Computed values

Within revPBE, the (010) facet of orthorhombic FeCo (space group Cmme, No. 67) (slab thickness = 8.1 Å) is found to have an electronic density of states near the Fermi level (within about 0.2 eV) of 1.031 states/eV per atom, a spin polarization around the Fermi energy of -71.03 % and a largest atomic spin magnetic moment of 2.825 μ_B.

Within r2SCAN+D3(BJ), tetragonal Sn3ZnO4 (space group I4mm, No. 107) is found to have a calculated VBM–CBM gap of 1.5 eV.

The (100) facet of orthorhombic ordered Hf0.5Zr0.5O2 (space group Pmmn, No. 59) (slab thickness = 5.3 Å) was studied in PBE0@PBE, where its calculated VBM–CBM gap equals 5.0 eV.

Within PBE+D3, a (001)-cut slab of CdO (≈12 Å thick, Cd → Zn substitution at the outermost Cd sites) (remark: doubtful) is found to have a vacuum work function of 5.9 eV.